| Crystal | Symmetry | System | Theory | Result |
|---|---|---|---|---|
| epsilon-indium sulfide | - | (0001) facet, 6.0 Å thick | PBEsol | ionization energy 5.92 eV |
| In₁₂P₆BiSb₄As | #8 | - | MACE-MPA-0 (machine-learned potential) | modulus of rigidity (Hill average) 17.46 GPa; E_VRH 46.74 GPa; highest zone-center phonon frequency of the computed cell 287.5 1/cm; mixing energy relative to In₆P₃Sb₂As and In₆P₃BiSb₂ in the Cm structure 0.535 meV per atom; Hill-averaged Poisson ratio 0.339; longitudinal sound speed in the polycrystalline material 3.699 km/s |